DFT results

trigonal Cd5MgSSe5 in P3m1, trigonal by PET-MAD-S 1.6 (machine-learned potential) (remark: without LO-TO splitting) -> highest optical phonon frequency at Γ 319 cm-1
tetragonal Fe2ZrGa2 in I4/mmm, tetragonal by PET-OMat-S (machine-learned potential) (remark: without LO-TO splitting) -> highest optical phonon frequency at Γ 272 cm-1